First-principles data

monoclinic Li2CoFeO4 (space group C2/c) was studied in r²SCAN+U, where its mean spins with what they induce (Co) equals 4 μB and its mean spins with what they induce (Fe) equals 5 μB. orthorhombic MnVCl4 (space group Imma) was studied in r²SCAN+U, where its mean spins with what they induce (Mn) equals 5 μB and its mean spins with what they induce (V) equals 3 μB. monoclinic barium hexahydroxocuprate(II) (space group P2_1/c) was studied in r²SCAN+U, where its mean spins with what they induce (Cu) equals 1 μB. monoclinic Ca4Fe3CrO10 (space group P2_1/c) was studied in DFT-r2SCAN, where its mean spins with what they induce (Cr) equals 2.73 μB.